{"compound": "CuCoHf", "space_group": "Cmcm, #63", "method": "r2SCAN", "mean Bader basin volume (Hf) [Å³]": 13.8, "mean Bader basin volume (Co) [Å³]": 15.3, "mean Bader basin volume (Cu) [Å³]": 13.3}
{"compound": "AuPd₈", "space_group": "I4/mmm, #139", "method": "r2SCAN", "mean Bader basin volume (Pd) [Å³]": 15.0, "mean Bader basin volume (Au) [Å³]": 17.0}
{"compound": "Cr₂AlNaO₈", "space_group": "C2/m, #12", "method": "r2SCAN", "mean Bader basin volume (Na) [Å³]": 8.7, "mean Bader basin volume (Al) [Å³]": 3.2, "mean Bader basin volume (Cr) [Å³]": 7.2, "mean Bader basin volume (O) [Å³]": 15.8}
{"compound": "LaGdO2", "space_group": "R-3m", "method": "r2SCAN", "mean Bader basin volume (La) [Å³]": 23.1, "mean Bader basin volume (Gd) [Å³]": 15.0, "mean Bader basin volume (O) [Å³]": 12.8}
{"compound": "Sn₂Zn₂Eu", "space_group": "P2₁/m, #11", "method": "r2SCAN", "mean Bader basin volume (Eu) [Å³]": 22.4, "mean Bader basin volume (Zn) [Å³]": 18.6, "mean Bader basin volume (Sn) [Å³]": 29.1}
{"compound": "Cs3In2I5Br2", "space_group": "I4/mmm", "method": "r2SCAN+rVV10", "mean Bader basin volume (Cs) [Å³]": 42.7, "mean Bader basin volume (In) [Å³]": 20.7, "mean Bader basin volume (I) [Å³]": 49.4, "mean Bader basin volume (Br) [Å³]": 48.0}
{"compound": "TbZn", "space_group": "Pm-3m", "method": "r2SCAN", "mean Bader basin volume (Tb) [Å³]": 19.6, "mean Bader basin volume (Zn) [Å³]": 25.6}
{"compound": "W₈Ta", "space_group": "I4/mmm, #139", "method": "r2SCAN", "mean Bader basin volume (Ta) [Å³]": 14.0, "mean Bader basin volume (W) [Å³]": 16.4}
{"compound": "NpU₃Tl₃S₈", "space_group": "R3̄m, #166", "method": "r2SCAN+rVV10", "mean Bader basin volume (Tl) [Å³]": 31.5, "mean Bader basin volume (U) [Å³]": 20.9, "mean Bader basin volume (Np) [Å³]": 20.6, "mean Bader basin volume (S) [Å³]": 30.0}
{"compound": "B₈O", "space_group": "C2/m, #12", "method": "r2SCAN", "mean Bader basin volume (B) [Å³]": 6.9, "mean Bader basin volume (O) [Å³]": 11.2}
{"compound": "CuNi₁₄Cr", "space_group": "P4/mmm, #123", "method": "r2SCAN", "mean Bader basin volume (Cr) [Å³]": 9.7, "mean Bader basin volume (Ni) [Å³]": 10.8, "mean Bader basin volume (Cu) [Å³]": 10.5}
{"compound": "Cu₂AgSbTe₄", "space_group": "I4̄2m, #121", "method": "r2SCAN+rVV10", "mean Bader basin volume (Ag) [Å³]": 24.8, "mean Bader basin volume (Cu) [Å³]": 16.9, "mean Bader basin volume (Sb) [Å³]": 29.7, "mean Bader basin volume (Te) [Å³]": 36.0}